Computed values

Formula  Case  Theory  Remark  Result
PF$_{2}$O(a) → PF$_{2}$(a) + O(a) on the Ru(0001) facet  -  r2SCAN+rVV10//rev-vdW-DF2  not checked against measurements  Δ$_{r}$E for separately adsorbed species -0.29 eV
amorphous SiO2 with 4.1 OH per nm²  reaction C5H9O2* + H2O → tBuCOOH + OH* at a full inhibitor layer of pivalic acid (bound by tBuCOOH + OH* → C5H9O2* + H2O; 2.8 per nm²), 1.45 nm² cell  r2SCAN+rVV10  this method missed its lab check on layers' densities and losses; one patch of a glass that a learned potential made; the slab has a lower form  energy change of reaction from isolated reactants to adsorbed products -0.40 eV; overall energy change of reaction from isolated reactants to isolated products 0.26 eV; E$_{des}$ of the gaseous product 0.65 eV
bare Cu(111) surface  reaction [C6H5S]* + Ru(EtCp)2 → EtCp* + [C6H5S]Ru(EtCp) (Ru(EtCp)2 = bis(ethylcyclopentadienyl)ruthenium) at a full inhibitor layer of benzenethiol (bound by PhSH → C6H5S* + ½ H2; 5.4 per nm²), A = 1.48 nm² per cell  optB88-vdW//r2SCAN+rVV10  not checked against measurements; a surface atom is drawn up, over an unknown barrier  overall energy change of reaction from isolated reactants to isolated products 3.37 eV
clean strained-Si (001) surface (2×1, −3.0% in-plane strain)  reaction Si2H6(g) → SiH3* + SiH3* (dissociative adsorption; the two halves go to facing atoms of two dimer rows) at whichever two nearby dimer atoms give the lowest path (bare Si and bare Si), A = 2.22 nm² per surface cell  r2SCAN+rVV10  not checked against measurements; a state with two lone dangling bonds may have a lower, spin-polarized form  energy change on going from the separated reactants to the product -2.07 eV